Simulation summary

Calculations on AuLa2Ge3 (Imm2) with r²SCAN yield a bulk modulus of 80 GPa.